When the reaction Rh(CH2CHCH2)(CO)2* → Rh(CH2CHCH)(CO)2* + H* on Rh(211) precovered with 7.5 CO per nm² (1.07 nm² cell) is calculated with rev-vdW-DF2 (remark: this method missed its lab check on clean surfaces' barriers; the layer rearranges into a higher form than its reference, and a lower one may exist; the barrier may be too high, as the path starts above the reactants' lowest state), the E_TS − E_IS, with the adsorbed reactant as initial state is 0.84 eV. We ran RPBE//rev-vdW-DF2 on the dissociation of adsorbed CHCO into adsorbed CHC and O on Ir(100) and found that its E_TS − E_IS, with the adsorbed reactant as initial state is 1.78 eV. We ran rev-vdW-DF2 on the reaction Mo(CH2CHCH2)Cp(CO)2* → Mo(cyclo[CCHCHCHCH])(CH2CHCH2)(CO)2* + H* on Mo(321) (remark: this method missed its lab check; an adsorbate's ring lies on the surface, and has nearly left its metal) and found that its E_TS − E_IS, with the adsorbed reactant as initial state is 0.93 eV. We ran optB88-vdW//rev-vdW-DF2 on the reaction chd* → cyclo[CH2CHCHCHCHCH]* + H* on Ru(0001) precovered with 1.9 chd per nm² (1.59 nm² cell, chd: 1,3-cyclohexadiene) (remark: the same calculation in rev-vdW-DF2 missed its lab check on clean surfaces' barriers) and found that its E_TS − E_IS, with the adsorbed reactant as initial state is 0.14 eV. We ran rev-vdW-DF2 on the reaction Al(dmap)* → Al* + dmap* on Al-terminated θ-CuAl2(001) precovered with 2.7 dmap per nm² (1.83 nm² cell, dmap: 1-dimethylamino-2-propoxide) (remark: this method missed its lab check on clean surfaces' barriers; the surface itself rearranges; the layer rearranges into a higher form than its reference, and a lower one may exist; the search may have missed a lower arrangement of the layer; only an estimate, as no saddle converged) and found that its E_TS − E_IS, with the adsorbed reactant as initial state is 0.84 eV.